Simulation summary

compound & symmetry & theory & volume [Å³ per atom] \\
\hline
In$_{2}$O & Pn$\bar{3}$m, cubic & vdW-DF-cx & 22.5 \\